| Formula | Space group | Case | Method | Remark | Result |
|---|---|---|---|---|---|
| InGaN₂ | Cm | neutral vacant gallium site (site 2 of 3), 36-atom cell | PBE | - | theoretical energy gap between occupied and unoccupied states 0.000 eV |
| LaPd₂Sb₂ | P4/nmm | (100)-oriented surface, 4.6 Å film | r2SCAN | - | mean NN distance 2.737 angstrom; distance between the top and bottom atomic planes of the slab 3.102 angstrom; minimum atomic pair distance r_min 2.686 angstrom |
| MoAl₁₂ | Im3̄ | neutral vacant aluminum site, 26-atom cell, Mo-rich | PBE | doubtful | formation energy 1.53 eV |
| Zn₄HfSiO₈ | I4̄ | neutral hafnium interstitial, 28-atom cell | HSE06@PBE | - | theoretical maximum gap around the Fermi energy 1.310 eV; theoretical energy gap between occupied and unoccupied states 1.266 eV |
| BaHfSbBi | R3m | - | PBE | - | lattice parameter a 4.405 angstrom; lattice parameter c 23.86 angstrom; crystallographic density D_x 8.033 g/cm³; mean NN distance 3.108 angstrom; minimum atomic pair distance r_min 2.967 angstrom |
| CdMnTe₂ | P3̄m1 | (101̄0)-oriented surface, 7.3 Å film | PBEsol | not the ground state | E_vac − E_F 4.89 eV |
| HgZnSeTe | P3m1 | - | PBE | - | theoretical VBM–CBM gap 0.00 eV |
| SiGe | Iba2 | (100)-oriented surface, 6.8 Å film, hydrogen-capped | LDA | - | EA 3.80 eV |